Within vdW-DF2, butanal adsorbed on Mo(110), with half a layer of O in threefold hollows (2×1) (coverage 0.89 per nm², intact) is found to have a shortest O(adsorbate)-Mo(surface) bond length of 2.14 angstrom.

the RuO4/β-Mo2N(001) adsorption system, bare surface (coverage 0.69 per nm², intact) was studied in rev-vdW-DF2 (remark: partly dissociated, with a bond stretched by over 18%; the surface is metastable, as it has a lower form), where its shortest O(adsorbate)-Mo(surface) bond length equals 1.83 angstrom.